Crystal; Space group; System; Theory; Result
Rh3CoNi12; P4/mmm, #123; -; PBEsol; ΔH_f 0.04 eV atom⁻¹
Ir2Cu3; R-3m, #166; -; PBEsol; "elastic stiffness constant C33 373.5 GPa; elastic stiffness constant C44 84.88 GPa; Poisson's ratio from the Hill-averaged bulk and shear moduli 0.296; aggregate compressional wave velocity V_P 5.072 km s⁻¹; transverse elastic wave velocity in the polycrystal 2.728 km s⁻¹; Debye temperature derived from elastic moduli 388.5 K"
tetrataenite (NiFe); -; (110)-oriented surface, t_film = 8.7 Å; PBEsol; magnetization M 1.70 μB per atom
CrSb3S8; R-3m; sheet, 1 layer; rev-vdW-DF2; "density of states within about 0.2 eV of the Fermi energy 0.364 states/eV per atom; spin polarization near the Fermi level 2.73 %; max. atomic spin moment m_s 2.165 Bohr magnetons"